DFT results

formula & symmetry & system & functional & remark & mean density of states in a window of roughly ±0.4 eV centred on EF [states/eV per atom] \\
\hline
TiNi3Ge2 & P63/mmc & - & r²SCAN & - & 0.681 \\
Y₂MgCa & P4mm & substitutional Zr on the Ca site (Zr_Ca), 1 out of 8 & r²SCAN & - & 1.259 \\
ZnRh₂ & I4/mmm & - & LDA (VWN) & - & 1.157 \\
Al₃Ta₅ & Fmmm & - & r²SCAN & - & 0.469 \\
BiCaBa₂O₆ & R3̄ & substitutional Na on the Ca site (Na_Ca), 1 out of 4 & HSE06 & - & 0.735 \\
ReMoS₃Se & P2/m & - & LDA & - & 0.437 \\
AlNi₄PdP & P4/mmm & substitutional Co on the Pd site (Co_Pd), 1 out of 4 & r2SCAN+SOC & doubtful: the average over energy may be far from the value at the Fermi level itself, and can even change the other way & 0.416 \\
Ag₂PdPt₅ & C2/m & - & r²SCAN & - & 1.142 \\
YSi₃ & I4/mmm & substitutional Ni on the Si site (Ni_Si) (site 2 of 2), 1 out of 24 & r2SCAN+SOC & - & 0.335 \\
Cu₄Y₃Si₄ & C2/m & substitutional Lu on the Y site (Lu_Y) (12-fold site), 1 out of 9 & PBEsol & - & 0.248 \\
Y6ZrO12 & R-3 & neutral O interstitial, 38-atom cell & r2SCAN+D3(BJ) & - & 0.665 \\
Sc9In3O2 & P-3m1 & N substituting for O, 1 in 4 & HSE06 & - & 0.737 \\